Simulation summary

Al2Te3 (No. 44) was studied in DSH, where its computed direct gap E_g,dir equals 2.009 eV. In the lab, Al2Te3 (wurtzite, P63mc) shows an optical gap of 2.2 eV (300 K).
FePt2In (P4/mmm) was studied in SOGGA (remark: not the ground state; without LO-TO splitting), where its highest Γ-point phonon frequency equals 250 cm⁻¹.
Within r2SCAN, ordered TiGe0.5Si0.5 (No. 51) is found to have a near-Fermi-level density of states (DOS, window half-width ≈ 0.2 eV) of 0.364 states/eV per atom.
BaSrCaF6 (No. 44) was studied in PBEsol, where its ΔH_f equals -3.91 eV per atom.